Formula, Symmetry, Method, Excess of the least direct gap over the band gap by HSE06 with spin-orbit coupling [eV], Narrowing of HSE06's band gap by spin-orbit coupling [eV]
BiTeI, No. 156, HSE06 with spin-orbit coupling, 0.02, 1.26
ThNH, No. 216, HSE06 with spin-orbit coupling, 0.73, 0.44
B2 SrS, -, HSE06 with spin-orbit coupling, 0.14, 0.00
CsRbSn₂I₆, No. 225, HSE06 with spin-orbit coupling, 0.00, 0.43
TlAcSe₂, No. 166, HSE06 with spin-orbit coupling, 0.00, 0.16
CsNbI4Cl2, I-4m2, HSE06 with spin-orbit coupling, 0.08, 0.07
Au₂P₅, No. 12, HSE06 with spin-orbit coupling, 0.49, 0.18
InAlP₂, No. 122, HSE06 with spin-orbit coupling, 0.00, 0.02